crystal & symmetry & case & method & result & expt. \\
\hline
SrCa26F54 & Fm-3m & - & r2SCAN & calculated band gap 8.00 eV & - \\
fcc Ca & Fm-3m & - & r²SCAN+rVV10 & shear modulus 9 GPa; Young's modulus 24 GPa & shear modulus 7.4 GPa (fcc), Young's modulus 19.5 GPa \\
MgCl$_{4}$ & R$\bar{3}$m, #166 & - & HSE06 & calculated least direct gap 3.49 eV & - \\
Cu$_{2}$BeSnTe$_{4}$ & I$\bar{4}$, #82 & - & r²SCAN+rVV10 & bulk modulus 57 GPa & - \\
Sc$_{3}$TiN$_{4}$ & Cmmm, #65 & - & r2SCAN & shear modulus 183 GPa; Young's modulus 436 GPa & - \\
Mg$_{4}$Mo$_{2}$O$_{9}$ & P$\bar{3}$c1, #165 & - & r2SCAN & volume 10.4 Å³/atom & - \\
SrCo$_{7}$Pd$_{24}$ & Pm$\bar{3}$m, #221 & - & r2SCAN & formation energy -0.01 eV/atom & - \\
NaRh2Sb & Fm-3m & neutral Sb vacancy, Sb-rich & r²SCAN+rVV10 & formation energy 3.80 eV & - \\